Calculated properties

trigonal RuCoPbO6 [P312], (11-20) surface plane, 7.6 Å film
functional: DFT-PBEsol
remark: doubtful
work function: 6.02 eV

orthorhombic YCu4Ga [Cmmm], neutral copper vacancy defect (6-fold site), 36-atom cell, from the pure elements
functional: PET-OMat-S (machine-learned potential)
defect formation energy: 0.80 eV

YRh2Sn [I4/mmm]
functional: MACE-MPA-0 (machine-learned potential)
remark: doubtful: it relaxed to a cell whose proportions differ from the given one's by over 8%
bulk modulus: 116 GPa

Fe4Zn3, (001) film, about 10 Å thick ({100} on the underlying cubic axes), with Hg for the outermost Zn
functional: DFT-r2SCAN
net moment: 1.55 μB per atom

orthorhombic ordered Ga1.5Al0.5NP [Amm2]
functional: DFT-HSE06
calculated widest gap near the Fermi level: 0.385 eV
calculated gap between filled and empty levels: 0.385 eV

orthorhombic ordered Ba0.5Sr0.5CdHg [Imm2]
functional: DFT-HSE06
remark: doubtful: it includes the strain energy of another functional's geometry
energy of mixing from BaSrHg4 and BaSrCd4 in the F-43m structure: -15.39 meV/atom

cubic YFeF6 [Fm-3m], (001) surface plane, 12.3 Å film
functional: DFT (LDA)
largest spin moment on one atom: 3.768 μB

monoclinic Na3ScF6, (001) surface plane, 16.2 Å film
functional: DFT-HSE06
ionization potential: 9.06 eV